Calculated properties

PET-OMat-S (machine-learned potential) run on TiTa2Nb3N6 (P3m1) finished: incompressibility = 312 GPa
PET-OMat-S (machine-learned potential) run on MnFeAl (P4/nmm) finished: incompressibility = 165 GPa
rVV10 run on ordered Ta₁.₅Nb₁.₅S₂ (Amm2) finished: incompressibility = 79 GPa
PET-OMAD-S (machine-learned potential) run on CaCuBN (P4/nmm) finished: incompressibility = 119 GPa